First-principles data

Within harmonic transition-state theory on rev-vdW-DF2, the reaction Mo((CH3)3CN)* → Mo(CH3C(CH2)(CH3)N)* + H* on Mo/N-terminated β-Mo2N(001) (remark: this method missed its lab check on barriers; the program warned about an electronic state) is found to have a log10 of the rate constant of the forward reaction in s⁻¹ at 200 °C of 4.7, a log10 of the rate constant of the forward reaction in s⁻¹ at 300 °C of 6.0 and a log10 of the rate constant of the forward reaction in s⁻¹ at 400 °C of 7.0.
dissociative electron ionisation of an isolated SO2H2 molecule giving neutral HSO2, H⁺ and 2 outgoing electrons was studied in PBE0-D3(BJ)//ωB97X-D3(BJ) (remark: not checked against measurements), where its thermodynamic threshold energy at 0 K equals 16.47 eV.
w-Al0.67Sc0.33N with 8.33% P on the anion sublattice (fully relaxed, single Al32Sc16P4N44 SQS) was studied in LDA (remark: the same calculation in r2SCAN+rVV10 missed its lab check), where its piezoelectric coupling coefficient k_t^2 equals 12.9 %.
Within HSE06 on r2SCAN geometries, an O atom (bonded to 3 Ga; 3.19 Å from the defect) at an O vacancy (charge 0; the missing O was bonded to 1 In, 1 Ga and 1 Zn; nearest metals Ga at 1.4 Å, Zn at 1.5 Å, In at 2.8 Å, Ga at 3.3 Å and Zn at 3.5 Å) in amorphous multicomponent oxide with In, Ga and Zn cations in a mole ratio of 1:1:4 (remark: such values missed their lab check; a learned potential made the glass) is found to have a ¹⁷O NMR quadrupolar coupling parameter C_Q of 4.95 MHz.
Within PBEsol ΔSCF on r2SCAN+rVV10 geometries, a Cl atom (bonded to Mo, and to Zr of the surface; one of 2 alike) of intact adsorbed MoO2Cl2 on clean m-ZrO2(-111) (at a coverage of 0.75/nm²) (remark: not checked against measurements; at best metastable, as a reacted form is lower) is found to have a Cl 2p3/2 XPS chemical shift referenced to the Cl atom bonded to Mo in the free MoO2Cl2 molecule of -2.91 eV.
Within transition-state theory on RPBE with r2SCAN+rVV10's prefactor, an individual N atom on the (110) surface of Mo (remark: the same calculation in r2SCAN+rVV10 missed its lab check on barriers) is found to have a hopping rate per path in the easiest direction at 25 °C of 20 s⁻¹, a hopping rate per path in the easiest direction at 100 °C of 4100 s⁻¹, a hopping rate per path in the easiest direction at 250 °C of 1.8e+06 s⁻¹ and a hopping rate per path in the easiest direction at 400 °C of 5.1e+07 s⁻¹.
Within rev-vdW-DF2, B in place of one Si atom 5.1 Å below the Si-terminated PtSi(011) surface (axes b < a < c) (remark: this method missed its lab check on pure metals) is found to have a substitution energy of B for Si (B referenced to gas-phase BH3 minus 3/2 H2, Si to solid Si) of 0.31 eV.
Nb on Si's site in diamond cubic Si (Fd-3m) (charge -1, spin 1, about Td symmetry) was studied in DD-PBE0 on HSE06 geometries, where its N↑ − N↓ summed over all Nb atoms equals 1.30 electrons and its N↑ − N↓ summed over all Si atoms equals 0.70 electrons.
Within HSE06 on r2SCAN geometries, the 24 Zn atoms in amorphous-phase InGaZnO4 (undefected host, quenched structure no. 4) (remark: such values missed their lab check; a learned potential made the glass) is found to have an all-site mean magnitude of C_Q (eQV_zz/h) for ⁶⁷Zn of 24.3 MHz and an average absolute nuclear quadrupole coupling constant (C_Q) of ⁶⁷Zn for the 21 sites with 4-fold oxygen coordination of 23.2 MHz.
Within rev-vdW-DF2, the reaction SiCl2F2* → SiCl2F* + F* on Si-terminated tetragonal WSi2(112) (remark: not checked against measurements) is found to have a reaction energy with each species adsorbed separately of -1.20 eV.
Within HSE06, H_O in a-InGaO (In:Ga = 1:5) (remark: a learned potential made the glass; not checked against measurements; leaves out levels buried in the valence band; some of its traps are shallow in r2SCAN, and may ionise in a larger cell) is found to have a σ of the occupied KS defect level over sites, charge -1 of 0.40 eV.
Within harmonic transition-state theory on RPBE//rev-vdW-DF2, the formation of 2 NH2* from N2H4* on Ru(0001) at a precoverage of 5.9 NH nm⁻² (simulation cell of 1.02 nm² in the surface plane) (remark: the layer rearranges into a lower form than its reference) is found to have a common logarithm of the rate constant of the back reaction in s⁻¹ per site, at 300 °C and unit coverages of -4.0.
Vacancy-assisted magnesium migration in CoSi2 (Fm-3m) (replacing silicon, paired with a vacancy on the Si sublattice, rich limits from elemental solids or vacancy formation energy falling to zero, secondary compounds ignored) was studied in optB86b-vdW on r2SCAN geometries (remark: the same calculation in r2SCAN missed its lab check; an upper bound; diffusion in real samples may be far faster), where its diffusion activation energy at the equilibrium vacancy concentration under Co-rich conditions equals 2.97 eV and its diffusion activation energy at the equilibrium vacancy concentration under Si-rich conditions equals 3.64 eV.
Si0.5Ge0.5(100)-(2×1), with one H on each dimer atom, after adsorbing 19.6 O per nm² (1.23 nm² cell) was studied in r2SCAN+rVV10 (remark: a rebuilt layer, which a real surface needn't reach; from a provisional projection; one random arrangement of the alloy), where its avg. O-Si ICOHP (added O bonded to 2 Si, ≥1 of them over 0.6 Å above it) equals -8.66 eV and its average order of the O–Si bonds as given by ICOBI for introduced oxygen (coordinated by 2 Si, at least one exceeding its height by more than 0.6 Å) equals 0.75.
The intrinsic stacking fault on (111) in GaP (F-43m) (under 2% tensile biaxial strain in the plane, repeated every 44 Å) was studied in HSE06 on r2SCAN geometries (remark: not checked against measurements; a shift away from the gap comes only from the repetition), where its theoretical bandgap narrowing equals 0.128 eV, its ΔE_VBM (E_VBM minus that of the perfect crystal) equals -0.009 eV and its CBM shift relative to the perfect crystal equals -0.138 eV.
Within r2SCAN+rVV10, InCl3 adsorbed on amorphous SiO2 with 4.1 OH per nm² (coverage 0.69 per nm², intact) (remark: one small patch, and a learned potential made the glass; the surface is metastable, as it has a lower form) is found to have a min. d(In–O), adsorbate In to surface O of 2.19 Å, a shortest H···Cl hydrogen-bond distance (surface O-H donor) of 2.22 Å and a largest adsorption-induced change in In-Cl bond length of 0.083 Å.
Within PBE0-D3(BJ)//ωB97X-D3(BJ), electron-impact ion-pair formation from gas-phase AsOBr giving AsBr⁺ and O⁻ (remark: not checked against measurements) is found to have a thermodynamic threshold energy at 0 K of 12.34 eV.
OH⁻-induced Si–Si cleavage of SiF3-Si(SiH3)3 in water (cluster model for Si) (extra explicit waters: 3, etchant: 1 M, mechanism: associative) was studied in ωB97M-V/SMD//B3LYP-D4 (remark: this method missed its lab check), where its Gibbs free energy change from the separated reactants to the product complex at 25 °C equals -169.5 kJ mol⁻¹.
Within optB88-vdW//rev-vdW-DF2, the dissociation of TiI4* into TiI3* and I* on the Si-terminated C54 TiSi2(111) surface precovered with 17.6 Ti atoms/nm² (simulation cell of 1.36 nm² in the surface plane) (remark: the same calculation in rev-vdW-DF2 missed its lab check on clean surfaces' barriers; the clean surface's value is doubtful) is found to have a transition-state destabilization relative to the clean surface, both energies referenced to the gas (positive = less stable) of -4.87 eV.
Within binary-encounter-Bethe (BEB) theory on Hartree-Fock orbitals with an ωB97M-V threshold, gaseous PH2(SMe) (name: (methanethiolato)phosphine) (remark: not checked against measurements) is found to have a total ionisation cross section σ_ion for 70 eV electrons of 10.9 Å², a total ionisation cross section σ_ion for 100 eV electrons of 10.3 Å², a total ionisation cross section σ_ion for 200 eV electrons of 7.74 Å², a total ionisation cross section σ_ion for 500 eV electrons of 4.35 Å² and a total ionisation cross section σ_ion for 1000 eV electrons of 2.59 Å².
Within ωB97M-V//ωB97X-D3(BJ), the gas-phase dissociative electron attachment e⁻ + Ge(OMe) → Ge⁻ + OCH3 (remark: not checked against measurements) is found to have a thermodynamic threshold energy at 0 K of 2.46 eV.
The etch reaction Ir(s) + 2 Hacac(g) → Ir(acac)2(g) + H2(g) of elemental Ir in bulk form (Fm-3m) was studied in r2SCAN+rVV10, where its net reaction energy per atom removed equals 2.75 eV.
A substitutional iridium impurity at the germanium site in alpha-GeTe (R3m) (optimal growth conditions for doping, Ir at -1.45 eV and Ge at -0.08 eV on a chemical-potential scale where the pure elements are 0) was studied in r2SCAN+rVV10 with HSE06 band edges (remark: a lower state may be missing; not checked against measurements), where its formation energy E_f of the defect with charge 0 for a Fermi level at the top of the valence band equals 2.57 eV and its formation energy E_f of the defect with charge -1 for a Fermi level at the top of the valence band equals 2.79 eV.
Hf0.5Zr0.5O2 (polar orthorhombic, No. 29) doped with Mg and W on 3.12% and 3.12% of the cation sites respectively (zero external stress, one Hf15Zr15MgWO64 SQS supercell, one domain, index 1 for the long axis and 3 for the polar axis, pointing along P relative to fluorite) was studied in PBEsol (remark: not checked against measurements), where its piezoelectric tensor component d33 equals -2.2 pm/V, its piezoelectric tensor component d31 equals -4.0 pm/V, its piezoelectric tensor component d32 equals -2.2 pm/V, its piezoelectric tensor component d15 equals -3.7 pm/V, its piezoelectric tensor component d24 equals 8.5 pm/V and its thin-film piezoelectric coefficient d33,f along c, substrate-clamped equals -4.10 pm/V.
Within transition-state theory on HSE06-D3(BJ)//r2SCAN+rVV10, the reaction OH* + BuPO3H2 → O2P(OH)Bu* + H2O (BuPO3H2 = butylphosphonic acid) on a-HfO2 (6.7 OH/nm²) (1.19 nm² slab cell, gas phase at 10 Pa) (remark: r2SCAN+rVV10 missed its lab check on sticking probabilities; a higher saddle may lie on the way; a lower path may exist; one patch of a glass that a learned potential made; with estimated vibrations) is found to have a log10 of the net turnover frequency in s⁻¹ at 150 °C, neglecting competing reactions of 4.3, a log10 of the net turnover frequency in s⁻¹ at 250 °C, neglecting competing reactions of 4.3, a log10 of the net turnover frequency in s⁻¹ at 350 °C, neglecting competing reactions of 4.3 and a log10 of the net turnover frequency in s⁻¹ at 450 °C, neglecting competing reactions of 4.2.
Within a collision-limit estimate on ωB97M-V//PBE0-D3(BJ), the gas-phase reaction MoCl5(hmds) → MoCl5 + hmds (hmds: bis(trimethylsilyl)amido) (remark: not checked against measurements; unsure, as CCSD(T) disagrees) is found to have an upper-bound log10 k(p→∞) at 200 °C, with k in s⁻¹ of 7.5, an upper-bound log10 k(p→∞) at 300 °C, with k in s⁻¹ of 9.9 and an upper-bound log10 k(p→∞) at 400 °C, with k in s⁻¹ of 11.7.
Within rev-vdW-DF2, the ALD surface step Ti(CH3)* + H* → Ti* + CH4* on the N/Ti-terminated TiN(100) slab (remark: this method puts whole depositions too far uphill) is found to have a reaction energy with each species adsorbed separately of -0.13 eV.
Within r2SCAN+rVV10 with HSE06 band edges, an interstitial hydrogen atom in ZB InAs (chemical potentials referenced to the elemental phases) (remark: not checked against measurements) is found to have a ΔH_f (E_F = E_VBM + E_g/2) of 0.71 eV and an equilibrium charge state for a mid-gap Fermi level of 1 e.
The initial uptake of (cyclopentadienyl)tris(dimethylamido)hafnium after the inhibitor butanal (100 Pa; a layer with a one-molecule gap in each cell wherever it stays) on bare Ru(0001) versus amorphous SiO2 with 4.1 OH per nm² (precursor at 10 Pa) was studied in transition-state theory on rev-vdW-DF2//r2SCAN+rVV10 (no better than guessing on published processes) (remark: this method missed its lab check on sticking probabilities; first steps on ideal surfaces, not a film's selectivity; one patch of a glass that a learned potential made; the slab has a lower form; this approach missed its lab check on selectivity; uptake on Ru(0001) may be too high), where its log10 uptake rate on Ru(0001) minus log10 uptake rate on SiO2 at 150 °C equals -6.5, its log10 uptake rate on Ru(0001) minus log10 uptake rate on SiO2 at 250 °C equals -7.3 and its log10 uptake rate on Ru(0001) minus log10 uptake rate on SiO2 at 350 °C equals -7.8.
An O atom (in C6MoO6; bonded to C; 2.2 Å above the adsorbate-free surface's top heavy atom; one of 4 alike) of reacted Mo(CO)6 (turned into C6H2MoNO6 (with NH2 from the slab, on Si)) on a-Si3N4 with 4.3 NH2/nm² and 4.3 NH/nm² (at a coverage of 0.86/nm²) was studied in r2SCAN ΔSCF on r2SCAN+rVV10 geometries (remark: its lab check passed, but had no case like this; one small patch, and a learned potential made the glass; the surface is metastable, as it has a lower form; other products may be lower), where its O 1s binding energy (referenced to the vacuum level of the adsorbate-free surface, calibrated to one measured line) equals 537.27 eV.
CH3CHCH2* → CH2CHCH2* + H* on Co/Si-terminated CoSi(100) was studied in harmonic transition-state theory on rev-vdW-DF2 (remark: this method missed its lab check on barriers), where its log10 of the rate constant of the forward reaction in s⁻¹ at 200 °C equals 6.9, its log10 of the rate constant of the forward reaction in s⁻¹ at 300 °C equals 7.8, its log10 of the rate constant of the forward reaction in s⁻¹ at 400 °C equals 8.5, its common logarithm of the rate constant of the back reaction in s⁻¹ per site, at 300 °C and unit coverages equals 8.5 and its log10 of the reactive sticking probability at 300 °C equals 0.0.
Within HSE06 on r2SCAN+rVV10 geometries, rock salt Al0.75Sc0.25N with Zn on 8.33% of the cation sites and Si on 8.33% of the cation sites (stress-free, one quasi-random Al28Sc12Si4Zn4N48 cell) (remark: this method missed its lab check) is found to have a theoretical E_g (counting any defect levels) of 2.27 eV.